Calculated properties

crystal & system & functional & remark & result \\
\hline
SiO$_2$ on the basal planes of 4H-SiC & C atom (bonded to 4 Si at 1.79 to 1.86 Å; 2.8 Å from the defect's centre; 1.6 Å into the 4H-SiC from the interface at the Si face (0001) of 4H-SiC) at interstitial H (charge 0; spin moment 1 μB; 1.2 Å into the amorphous SiO2 from the interface at the Si face (0001) of 4H-SiC) in a stack & PBEsol ΔSCF on HSE06 geometries & atoms' shifts narrowly missed their lab check; one small model of the interface & C 1s initial-state shift with respect to the average binding energy in the interior of the 4H-SiC without the defect -0.77 eV; C 1s final-state shift with respect to the mean line in the interior of pristine 4H-SiC 0.10 eV \\
bare cubic TaN(100), distorted & C atom (bonded to 3 H and C; one of 4 alike) of intact adsorbed SiH3(NiPr2), coverage 0.65 per nm² & r2SCAN ΔSCF on r2SCAN+rVV10 geometries & not checked against measurements; the thin slab distorts; the surface is metastable, as it has a lower form; the slab is probably too thin, so it may be 0.4 eV off; at best metastable, as a reacted form is lower & initial-state component of the C 1s binding-energy shift with respect to C bonded to 3 H and another C in the free SiH$_3$(NiPr$_2$) molecule (vacuum-referenced by adding the adsorbate-free surface's work function) 0.29 eV \\